Calculated properties

Calculations on MgZr3Ru2 (space group No. 123) with DFT-r2SCAN yield an electric field gradient (EFG) Vzz at magnesium nuclei of 1.69 ×10²¹ V/m², a ηQ(Mg) of 0.00, an absolute value of the nuclear quadrupole coupling constant of magnesium of 8.11 MHz, a highest Mg NQR frequency of 2.43 MHz, an electric field gradient (EFG) Vzz at ruthenium nuclei of -2.64 ×10²¹ V/m² and a ηQ(Ru) of 0.00.
With DFT-r2SCAN, we obtain for K2LiGa3F12 (space group No. 166) an electron DOS mass mde of 0.58 m₀, an effective conduction band density of states (300 K) of 1.1e+19 cm^-3, an energy difference between the first and second conduction bands of 3.25 eV, a hole effective mass of 8.5 m₀, a valence band DOS mass of 16 m₀ and a hole effective density of states (Nv) at 300 K of 1.6e+21 cm^-3.
With r2SCAN+rVV10, we obtain for Cs2Ag2PuTe4 (space group C2/m) a mean atoms-in-molecules (AIM) charge on Cs of 0.75 e, a mean atoms-in-molecules (AIM) charge on Ag of 0.10 e, a mean atoms-in-molecules (AIM) charge on Pu of 1.63 e and a mean atoms-in-molecules (AIM) charge on Te of -0.84 e.
With DFT-r2SCAN, we obtain for PrNiB4 (space group No. 139) an electric field gradient (EFG) Vzz at nickel nuclei of -3.36 ×10²¹ V/m², a ηQ(Ni) of 0.90, an absolute value of the nuclear quadrupole coupling constant of nickel of 13.2 MHz and a highest Ni NQR frequency of 7.43 MHz.
With DFT-r2SCAN, we obtain for monoclinic CsHSO4 an E_hull of 0.0 meV atom⁻¹, a cohesion energy of 4.15 eV/atom and a density of 3.32 g/cm^3. Experiment gives it a density of 3.352 g/cm³ (289 K).
Calculations on BaRhIrSb2 (space group No. 119) with r2SCAN+rVV10 yield a mean Bader basin volume V_Bader of Ba of 27.4 Å3, a mean Bader basin volume V_Bader of Rh of 19.6 Å3, a mean Bader basin volume V_Bader of Ir of 23.2 Å3 and a mean Bader basin volume V_Bader of Sb of 26.2 Å3.
Calculations on Sr6Co4O13 (space group C2/m) with r2SCAN+U yield a bandgap pressure coefficient αP of 7.8 meV/GPa, a computed dE_g/d ln V of -0.93 eV, a normalized volume derivative of the magnetic moment, (V/M)(dM/dV) of 0.26 and a bulk modulus (K) of 120 GPa.
Calculations on PbCo2F8 (space group No. 121) with r2SCAN+U yield a computed energy gap of 1.68 eV.
Calculations on CoGa4Al (space group I4/mcm) with DFT-r2SCAN yield an electron occupation of the 3p subshell per aluminum atom of 2.0 and a band center ε_3p − EF of occupied Al states of -4.52 eV.
Calculations on FeAuI4 (space group No. 82) with r2SCAN+U+rVV10 yield a ΔEf of -0.13 eV/atom.
Calculations on Ti10Ga6C (space group No. 162) with DFT-r2SCAN yield a mean atoms-in-molecules (AIM) charge on Ti of 1.19 e, a mean atoms-in-molecules (AIM) charge on Ga of -1.63 e and a mean atoms-in-molecules (AIM) charge on C of -2.15 e.
With r2SCAN+rVV10 shifted to the HSE06 gap, we obtain for C18H14Cl2N2Pd (space group C2/c) a refractive index in the long-wavelength limit of 1.91, an ion-clamped dielectric constant of 3.66, a refractive index at 589 nm of 1.98, a long-wavelength birefringence of 0.306, a birefringence at 589 nm of 0.345 and an Abbe number (νd) of 17.